DFT results

amorphous In-Zn oxide (In:Zn = 1:3), Zn atom (bonded to 4 O; to 5 O without the defect; 3.72 Å from the defect) at an O vacancy (charge +2; the missing O was bonded to 2 In and 2 Zn; nearest metals In at 2.2 Å, Zn at 2.5 Å, Zn at 2.5 Å, In at 2.7 Å and In at 3.2 Å)
functional: LAK on r2SCAN geometries
remark: such values missed their lab check; a learned potential made the glass
electric quadrupole interaction constant C_Q(⁶⁷Zn): -13.2 MHz

one Ru atom on free-standing monolayer 1H-MoS2 with Re in place of one Mo, where it lands, in a periodic sheet of 81 atoms
functional: HSE06+rVV10 on r2SCAN+rVV10 geometries
highest occupied level relative to vacuum on the atom side: -5.26 eV
LUMO energy relative to the vacuum level on the atom's side: -4.24 eV

gas-phase reaction CH2F2 → CHF + HF
functional: ωB97M-V//PBE0-D3(BJ)
remark: not checked against measurements
molar reaction enthalpy at 298 K: 328.3 kJ mol⁻¹

the reaction Ru(C6H6)(chd)* + O* → Ru(cyclo[CCHCHCHCHCH])(chd)* + OH* on Ru(0001) precovered with 5.0 O per nm², 1.59 nm² cell, chd: 1,3-cyclohexadiene
functional: rev-vdW-DF2
remark: this method missed its lab check on clean surfaces' barriers; the barrier may be too high, as the path starts above the reactants' lowest state; a lower path, on which other bonds change too, may exist
reaction barrier referenced to the separately adsorbed reactants: 1.72 eV

gas-phase dissociative electron attachment e⁻ + GeMe2(tBu) → GeMe(tBu)⁻ + CH3
functional: PBE0-D3(BJ)//ωB97X-D3(BJ)
remark: not checked against measurements
0 K thermochemical threshold energy: 1.42 eV

cubic InSb in F-43m, no. 216, (111) ISF, under 3% compressive strain along the plane's normal, counting the work against that constant stress, repeated every 51 Å
functional: TASK on r2SCAN geometries
remark: not checked against measurements; a shift away from the gap comes only from the repetition
calculated band-gap shrinkage: -0.009 eV
ΔEv relative to the perfect crystal: -0.003 eV
CBM shift relative to the perfect crystal: 0.007 eV

corundum-type Ga₂O₃, Liᵢ center, charge +1, no free-carrier scattering, 1e20 defects/cm³, averaged over directions
functional: HSE06 (partly with r2SCAN force constants) + T-matrix and Boltzmann transport
remark: the same calculation in r2SCAN missed its lab check on dopants that give free carriers; the defect's scattering is probably a little low
loss of lattice thermal conductivity (LTC) at room temperature: 6.1 %
added lattice thermal resistivity Δ(1/κL) at room temperature: 4.4 m K/kW

low-density amorphous InGaZnO₄ (5.53 g/cm³), O atom (bonded to 1 Ga and 2 Zn; 1.74 Å from the defect) at interstitial H (charge +1; as a hydroxyl; nearest metals Zn at 2.5 Å, In at 2.6 Å, Zn at 2.6 Å, Ga at 2.7 Å and Zn at 2.9 Å)
functional: HSE06 on r2SCAN geometries
remark: such values missed their lab check; a learned potential made the glass; the structure isn't a minimum in HSE06; includes a lasting rearrangement of the glass
¹⁷O quadrupole coupling constant (C_Q): 3.70 MHz

aqueous-phase reaction between HF and Si(OH)₃(OP(O)(OH)₂) producing P(O)F(OH)₂ and Si(OH)₄, undissociated molecules at 1 mol/L in pure water, no explicit solvent
functional: r2SCAN-D4/SMD//B3LYP-D4
remark: checked against only a few measurements; the continuum hydrates HF too weakly
Gibbs free energy change for the reaction at 25 °C: -19.7 kJ mol⁻¹

the reaction Al(CH3)2ClI* → Al(CH3)ClI* + CH3* on Al/Sc-terminated Al3Sc(111)
functional: rev-vdW-DF2
remark: this method missed its lab check; a lower path, on which other bonds change too, may exist; the saddle is mainly another motion than the bond's breaking
intrinsic activation energy of the surface step, from the adsorbed reactant: 1.03 eV

amorphous SiO2 with 4.1 OH per nm², dimethylbis(methylcyclopentadienyl)hafnium adsorbed on a full inhibitor layer of acetic acid (bound by AcOH + OH* → C2H3O2* + H2O; 3.4 per nm²), less one molecule per cell,, 1.45 nm² cell, gas at 10 Pa
functional: transition-state theory on ωB97M-V//r2SCAN+rVV10
remark: not checked against measurements; one patch of a glass that a learned potential made; the slab has a lower form; with estimated vibrations
common logarithm of the fraction of sites occupied by the intact molecule at equilibrium at 250 °C, disregarding reactions: -6.7

the gas-phase dissociation SiFBr2I⁻ → SiFBrI + Br⁻
functional: ωB97M-V//ωB97X-D3(BJ)
remark: not checked against measurements
dissociation energy at 0 K: 1.93 eV

solid Ga(iPr-guan)(NMe2)2, molecular crystal, space group P21/c, 4 formula units per primitive cell
functional: r2SCAN-D4//rev-vdW-DF2
remark: the same calculation in rev-vdW-DF2 missed its lab check on differences between like compounds
E_sub (no ZPE or thermal corrections): 108.2 kJ mol⁻¹
sublimation enthalpy at 298 K, estimated as the static lattice energy magnitude minus 2RT: 103.3 kJ mol⁻¹
dispersion component (D4) of the static energy of sublimation: 68.4 kJ mol⁻¹

trigonal Cu₃P in P-3m1, no. 164, r2SCAN structure
functional: LAK
remark: the lattice has imaginary phonons at 295 K in one or more functionals
ballistic conductance per unit area across the (0001) plane: 0.427 ×10¹⁵ S/m²
ballistic conductance per unit area across the (10-10) plane: 0.558 ×10¹⁵ S/m²
ballistic conductance per unit area across the (11-20) plane: 0.547 ×10¹⁵ S/m²
ballistic conductance per unit area across the (10-11) plane: 0.556 ×10¹⁵ S/m²

SiF₄ adsorption on OH- and H-covered Si(100)-2×1, one OH and one H per dimer, all OH on the same side of the row, coverage 0.85 per nm², intact
functional: r2SCAN+rVV10
shortest donor-H-to-acceptor distance in O-H···F hydrogen bonds from the surface: 2.08 angstrom
largest Si-F bond length change upon adsorption: 0.010 angstrom

one Sn atom on free-standing graphene with a divacancy whose 4 rim atoms are replaced by O
functional: HSE06+rVV10 on r2SCAN+rVV10 geometries
remark: not checked against measurements
through-sheet diffusion barrier from where the atom lands: 1.92 eV

orthorhombic IrSi in Pnma, no. 62, randomly located oxygen interstitial defects (O_i), 12.0 per 100 lattice sites
functional: DFT-PBEsol
remark: a cell changed shape, which a film might not allow
Fermi-level DOS per atom: 0.26 states/(eV atom)

reaction of H₃PO₄ with Ga(OH)₂(H₂O)–AsH₂ (model compound for GaAs) that cleaves the Ga–As linkage in aqueous solution, 4 further explicit waters, etchant at 1 mol/L, a path on which the metal first binds the new group
functional: LC-ωPBE-D3(BJ)/SMD//B3LYP-D4
remark: this method missed its lab check; includes the metal's uptake of water; the metal may hold too few waters
Gibbs energy ΔG of the post-reactive complex relative to the reactants at infinite separation (25 °C): -20.1 kJ mol⁻¹

alpha-Al2O3 in R-3c, interstitial Ru, net spin 2 μB at charge +4 and 1 μB at charge +3
functional: DFT-r2SCAN
remark: the same atoms are lower as another defect; it has rearranged away from the named sites; an unsure charge correction; such values missed their lab check
reorganization energy in charge state +4, from the optimized geometry of charge state +3: 0.95 eV
Huang–Rhys factor S for relaxation in charge state +4 from the geometry of charge state +3: 12
ħΩ (charge +4, +4/+3 configuration coordinate): 65 meV
reorganization energy in charge state +3, from the optimized geometry of charge state +4: 1.01 eV
Huang–Rhys factor S for relaxation in charge state +3 from the geometry of charge state +4: 13
ħΩ (charge +3, +4/+3 configuration coordinate): 68 meV

NO/W(110)
functional: optB88-vdW//rev-vdW-DF2
remark: the same calculation in rev-vdW-DF2 missed its lab check on binding energies; some starts fell apart, so it may be short-lived
harmonic ΔG_ads at 200 °C, 10 Pa: -2.48 eV
harmonic ΔG_ads at 300 °C, 10 Pa: -2.23 eV
harmonic ΔG_ads at 400 °C, 10 Pa: -1.97 eV

4H-SiC in P6₃mc, no. 186, Wᵢ center, net spin 1 μB at charge +3 and 0 μB at charge +2
functional: DD-r2SCAN
remark: such values missed their lab check
emission linewidth at 0 K for electron capture by the +3 charge state: 0.34 eV

Ce-doped polar orthorhombic Hf₀.₅Zr₀.₅O₂ (Pca2₁) with Ce on 6.25% of cation sites, clamped to the polar phase's (111) plane at 0% biaxial strain, in its own lowest orientation, one quasi-random Hf15Zr15Ce2O64 cell
functional: DFT-PBEsol
remark: not checked against measurements
shortest pseudocubic lattice parameter: 5.067 angstrom
bpc (apc ≤ bpc ≤ cpc): 5.088 angstrom
longest edge of the pseudocubic cell: 5.255 angstrom

gaseous AlH3(PH3), name: trihydrido(phosphine)aluminium
functional: ωB97M-V//ωB97X-D3(BJ)
remark: not checked against measurements
vertical ionization energy: 10.29 eV
AIE: 9.09 eV
adiabatic EA with the anion optimized to a complex of weakly interacting fragments: 0.13 eV
VDE of the anionic complex of weakly interacting fragments: 2.69 eV

monoclinic (P21/c) HfO₂ where Ta occupies 12.5% of the cation sites and N occupies 6.25% of the anion sites, stress-free, one quasi-random Hf28Ta4O60N4 cell
functional: r2SCAN+rVV10
remark: not checked against measurements
shortest pseudocubic lattice parameter: 5.078 angstrom
bpc (apc ≤ bpc ≤ cpc): 5.156 angstrom
longest edge of the pseudocubic cell: 5.266 angstrom

interstitial F in a stack of amorphous HfO2 and amorphous SiO2 between TiN(001) electrodes with 1.7 more O per nm², 1.8 Å from the electrode's outer plane at interface 1 (with the amorphous HfO2), 8.6×10¹³ per cm²
functional: DFT-HSE06
remark: one site in one model; includes a wider rearrangement of the stack; only its sign was checked against measurements
electron barrier shift (positive for an increase in effective work function): -0.20 eV

RuAl(100) slab with one Cu atom substituted at the Ru site 1.3 Å below its Al-terminated surface
functional: rev-vdW-DF2
remark: this method missed its lab check on pure metals
substitution energy of Cu for Ru relative to bulk Cu and bulk Ru: 0.71 eV
segregation energy relative to the equivalent site 4.3 Å below the surface (negative if this site is favored): 0.53 eV

gas-phase dissociative ionization e⁻ + GeCl3(dmp) → GeCl3⁺ + dmp + 2 e⁻, dmp: 3-dimethylaminopropyl
functional: r2SCAN-D4//ωB97X-D3(BJ)
remark: not checked against measurements
0 K thermochemical threshold energy: 11.67 eV

single Na atom on free-standing 1L 1H-MoS₂ with one S vacancy in the upper face at ε = +4% (biaxial tension)
functional: RPBE on r2SCAN+rVV10 geometries
remark: not checked against measurements
activation energy for passing through the sheet from above, starting from the landing site: 5.11 eV
Eb(bottom→top) through the sheet, referenced to the landing site: 4.87 eV

clean (111) facet of Pt, reaction MoO2Cl2 → MoO2Cl* + Cl* at a full inhibitor layer of bis(dimethylamino)dimethylsilane (bound by SiMe2(NMe2)2 → SiC6H17N2* + ½ H2; 1.2 per nm²), less one molecule per cell,, 1.67 nm² cell, gas at 10 Pa
functional: transition-state theory on optB88-vdW//r2SCAN+rVV10
remark: not checked against measurements; the product can fall back, so it assumes a further step that takes 1 s; with estimated vibrations
log10 of the net rate per site in s⁻¹ at 250 °C, for this reaction in the absence of competing ones: 2.3
log10 of the net rate per site in s⁻¹ at 400 °C, for this reaction in the absence of competing ones: -1.1
log10 of the net rate per site in s⁻¹ at 550 °C, for this reaction in the absence of competing ones: -3.2

electron-attachment-induced fragmentation of vapor-phase VOBr₂ into VBr₂⁻ and neutral O
functional: B2GP-PLYP-D3(BJ)//ωB97X-D3(BJ)
remark: not checked against measurements
0 K thermochemical threshold energy: 4.45 eV

gas-phase reaction Mo(OtBu)6 + H2O → Mo(OH)(OtBu)5 + tBuOH
functional: r2SCAN-D4//PBE0-D3(BJ)
remark: not checked against measurements; the barrier from the reactants' complex may be much higher
enthalpy of activation at 298 K (one step, relative to separated reactants): 144.5 kJ mol⁻¹

SiCl₄/MgO(100) adsorption system with a bare substrate, coverage 0.71 per nm², intact
functional: RPA+rSE@PBEsol//r2SCAN+rVV10
remark: not checked against measurements; a bond of the surface opens
energy of adsorption, negative when adsorption is favorable: -1.40 eV